non-crystalline In-Ga oxide of metal composition In:Ga = 2:1, In atom (bonded to 5 O and 1 H; to 6 O without the defect; 2.23 Å from the defect) at an O vacancy holding one H (charge -1; as H on metal; the missing O was bonded to 4 In; nearest metals In at 2.0 Å, In at 2.2 Å, In at 2.4 Å, In at 2.6 Å and Ga at 3.4 Å)
functional: r²SCAN
remark: not checked against measurements; a learned potential made the glass; it may ionize in a larger cell; metals trap two of the electrons, and in HSE06 such forms are almost never as stable as charge +1; includes a lasting rearrangement of the glass; without the cell's charged background, about 0.2 eV higher per unit of positive charge; with the core hole its sign may differ
In 1s binding energy shift in the initial-state approximation, relative to the In mean in the pristine film: 0.36 eV
In 1s BE shift (initial state only, same atom, defective minus pristine): 0.43 eV

non-crystalline In-Zn oxide of metal composition In:Zn = 2:1, In atom (bonded to 5 O; to 6 O without the defect; 2.36 Å from the defect) at an O vacancy holding one H (charge +1; as H on metal; the missing O was bonded to 4 In; nearest metals In at 1.9 Å, In at 2.4 Å, In at 2.4 Å, In at 2.8 Å and Zn at 3.5 Å)
functional: r²SCAN
remark: not checked against measurements; a learned potential made the glass; without the cell's charged background, about 0.2 eV higher per unit of positive charge; with the core hole its sign may differ
In 1s binding energy shift in the initial-state approximation, relative to the In mean in the pristine film: 0.16 eV
In 1s BE shift (initial state only, same atom, defective minus pristine): 0.32 eV